Calculated properties

Experiment gives unstrained ZnO (zinc blende, F-43m) a band gap of 3.27 eV. Calculations on B3 zinc monoxide (applied [001]–[110] shear of +3.6%) with r²SCAN yield a calculated band gap of 1.1 eV.
With HSE06, we obtain for a 2D form of HfSSe an E_vac − E_CBM of 4.9 eV.
With GGA-PBE, we obtain for C₃Si₂Sn (P3m1, no. 156) (-3% biaxial strain parallel to (0001), zero out-of-plane strain) a mean nearest-neighbor separation of 1.813 Å, a shortest Si nearest-neighbour distance of 1.822 Å and a longest Si–X distance (X = first-shell neighbor) of 1.940 Å.
With r²SCAN, we obtain for BST 50/50 (Fm-3m, no. 225) (remark: doubtful: it includes the strain energy of another functional's geometry) a ΔHf of -3.4 eV/atom.